Calculated properties

Cu₂BiSbS₂F₄ (Amm2, orthorhombic); PBEsol (remark: doubtful: the cell and its end members may not have kept one structure); energy of mixing ΔE_mix (reference states: CuBiSF₂ and CuSbSF₂, both in space group Cmcm): 3.217 meV/atom